Computed values

Crystal & Case & Method & Remark & Length of the shortest platinum–platinum bond [angstrom] & Largest bond length d(Pt–Pt) [angstrom] & Pt–Zn bond length to the adsorbate [angstrom] \\
\hline
pristine platinum (111) substrate & surface Pt atom (bonded to 9 Pt, and to Zn of the adsorbate; level with the adsorbate-free surface's top heavy atom; one of 3 alike) beside the adsorbed product of the step ZnEt* → Zn* + Et* (earlier: ZnEt2 dissociates at its bond to Et), surface coverage 0.94 nm⁻² & r2SCAN+rVV10 & the program warned about the relaxation's electronic state; the product may have lower forms & 2.74 & 2.89 & 2.49 \\